Within GAM, cubic Ta3Zn2N(001) surface in P4132, cubic (6.9-Å-thick slab) is found to have a calculated band gap Eg of 0.00 eV.

Within r2SCANh, a neutral vacant phosphorus site (site 1 of 7) in monoclinic In3GaAl3P7 in Cm, monoclinic (supercell size: 42 atoms) (remark: doubtful) is found to have a total spin moment per cell of 1 μB.

Within DFT-r2SCAN, a neutral vacant platinum site (next to 5 Al and 3 Ni) in rhombohedral Pt2NiAl3 in R3m, rhombohedral (vs. pure elements, 24 atoms/cell) is found to have a defect formation energy of 3.06 eV.

Within DFT-PBEsol, TlCl in Fm-3m is found to have a calculated band gap Eg of 2.09 eV. When TlCl (Pm-3m) is measured, the band gap is 3.22 eV (indirect).

Within DFT-HSE06, monoclinic LuPd3Au in Cm, monoclinic is found to have a density of states within about 0.4 eV of the Fermi energy of 0.379 states/eV per atom.

Within r2SCAN+rVV10, a neutral vacant oxygen site (site 2 of 3) in monoclinic Sr2CoReO6 in P21/c, monoclinic (vs. pure elements, 40 atoms/cell) (remark: not the ground state; doubtful: it includes the strain energy of another functional's geometry) is found to have a defect formation energy of 4.89 eV.

Within EAM (force field), Ag4Al in I4/m is found to have a lowest optical-branch frequency at the BZ center (negative for an imaginary mode) of 100.8 cm⁻¹.

orthorhombic La2PtCuGe4 in Amm2, orthorhombic was studied in DFT-PBEsol, where its ΔHf equals -0.82 eV atom⁻¹.

Copper on the rhodium site (next to 7 Mg, 6 Rh and 1 V) in rhombohedral Mg3VRh4 in R-3m, rhombohedral (1 out of 16) was studied in r2SCAN+rVV10, where its substitution energy E_sub equals 1.03 eV.

The (001) surface of CsHS2O7 in P-1 (8.6 Å film) was studied in DFT (LDA) (remark: doubtful: it includes the strain energy of another functional's geometry), where its γ_surf equals 0.22 J/m².

Within DFT-r2SCAN, a neutral I vacancy (next to 2 I and 1 Sr) in SrI4 in P-1 (30-atom cell, Sr-rich) (remark: doubtful: it includes the strain energy of another functional's geometry) is found to have a defect formation energy of -0.40 eV.

monoclinic Na3LiH4Se4 in P2, monoclinic was studied in DFT-HSE06, where its hole effective mass mh* harmonically averaged over directions equals 1.174 mₑ, its Voigt–Reuss–Hill shear modulus equals 3.26 GPa, its E_Hill equals 9.01 GPa, its maximum phonon frequency at Γ (simulation cell) equals 2402 cm⁻¹, its Poisson's ratio (Voigt–Reuss–Hill average) equals 0.384 and its longitudinal sound velocity vl (polycrystalline) equals 2.734 km/s.

rhombohedral Sn3BiTe4(10-10) surface in R-3m, rhombohedral (6.6-Å-thick slab) was studied in SOGGA (remark: doubtful: it includes the strain energy of another functional's geometry), where its γ_surf equals 0.39 J/m².

A neutral vacant cadmium site (next to 4 Te) in trigonal PbCd2STe2 in P3m1, trigonal (vs. pure elements, 24 atoms/cell) was studied in PET-OMat-S (machine-learned potential), where its defect formation energy equals 2.32 eV.

Within DFT-HSE06, gold on the ruthenium site (next to 3 Pt and 9 Ru) in hexagonal Ru5Pt in P-62m, hexagonal (1 out of 30) is found to have a density of states within about 0.4 eV of the Fermi energy of 0.714 states/eV per atom.

A slab cut parallel to the (11-20) plane of MgCu2Se2 (~8 Å thick, indexed on the ordered crystal's axes, outermost Se replaced by Te) was studied in DFT-HSE06, where its ionization potential (IP) equals 4.91 eV.